Computed values

Crystal	Space group	Method	Average volume per atom [Å³/atom]
monoclinic MnZn13	C2/m	r²SCAN	14.7
orthorhombic Al4CoY	Pmma	r²SCAN	16.8
rhombohedral BiCsO8Se2	R-3	r²SCAN	18.5
tetragonal AlSrZn3	I4mm	r²SCAN	20.6
hexagonal AuHf6Sn2	P-62m	r²SCAN	21.5
monoclinic Ca3Cu2NiO16P4	P21	r2SCAN+U	12.3
cubic AlPt2Zn3	Fd-3m	r²SCAN	15.3
K2CaZn2O4	C2/m	r²SCAN	15.3
LiMg2ReN4	Pmn21	r²SCAN	12.6
orthorhombic CrIr2Rh	Amm2	r²SCAN	13.6
trigonal BaH6RuZn	P312	r²SCAN	11.7
orthorhombic MgYZn3	Cmcm	r²SCAN	19.3
orthorhombic GaTe3Y4	Cmmm	r2SCAN+rVV10	28.4
tetragonal Ni5Sn7	I4mm	r²SCAN	18.1
Nb3AtBr7	P3m1	r2SCAN+rVV10	28.4
L12 Co3Pd	-	r²SCAN	12.0
Ba2LaF8	I4/mmm	r²SCAN	15.5
Pb3As2Se6	P-3	r2SCAN+rVV10	29.2
Sc2TiMnSi2	P-4m2	r²SCAN	17.4
orthorhombic BaCa2Zn	Cmcm	r²SCAN	39.7
orthorhombic C2GeZr4	Cmcm	r²SCAN	16.4
orthorhombic CaGa2PdSi	Cmcm	r²SCAN	18.5
tetragonal Mg2PdPt6	P42/mnm	r²SCAN	15.3
monoclinic Ba2F8Tc	C2/m	r²SCAN	18.1